Computed values

[PBEsol with the coupling to phonons] NiCaGeH (space group No. 129): linear specific heat coefficient = 4.39 mJ/(mol K²)
[r²SCAN] In5Ni9Ti3Sc2 (space group No. 5): D_calc = 7.79 g/cm³, energy relative to the most stable decomposition products = 48 meV per atom, atomisation energy per atom = 4.40 eV atom⁻¹, density of states at the Fermi level = 0.67 per eV per atom